Formula  Space group  Case  Functional  Remark  Result  expt.
rhombohedral BiGeTe₂  R3̄m, No. 166  -  SCAN  -  computed electronic band gap 0.00 eV  -
monoclinic BrI₂  C2, No. 5  -  r²SCAN+D3(BJ)  without LO-TO splitting  highest Γ-point phonon frequency 168 cm^-1  -
zincblende AlN  -  uniaxial strain ε = +0.75% along [111]  DFT-r2SCAN  -  lowest zone-center optical phonon frequency (negative if imaginary) 658.2 cm^-1; isotropic average of the lattice thermal conductivity tensor at 300 K 298.1 W m-1 K-1; 300 K lattice thermal conductivity (LTC) transverse to the c axis 300.1 W m-1 K-1; lattice thermal conductivity κL along c at 300 K 294.1 W m-1 K-1; direction-averaged lattice contribution to the thermal conductivity at 300 K with every element isotopically pure 298.6 W m-1 K-1  unstrained AlN (2H, P63mc): thermal conductivity = 2.85 W/(cm K); unstrained AlN (P63mc): thermal conductivity = 170 W/(m K) (manufacturer's data), thermal conductivity = 260 W/(m K) (substrate ceramic)
stannite Cu2CdSnS4  I-42m  -  PET-OMat-S (machine-learned potential)  -  ω_max(Γ) of the simulation cell 323.6 cm^-1  -
orthorhombic AsN₃Zn₂  Cmc2₁, No. 36  -  DFT (LDA)  -  hole effective mass mh* harmonically averaged over directions 0.910 m_e  -
tetragonal Cu₄Si  I4/m, No. 87  uniaxial strain ε = +2.25% along [001]  DFT-r2SCAN  without LO-TO splitting  highest Γ-point phonon frequency 284 cm^-1  -
monoclinic GeO₈SiSn₂  C2/m, No. 12  -  DFT-PBEsol  without LO-TO splitting  highest Γ-point phonon frequency 800 cm^-1  -
monoclinic ordered Sc₀.₇₅Al₀.₂₅N  C2/m, No. 12  -  SOGGA  -  cell volume per atom 10.5 Å³/atom  -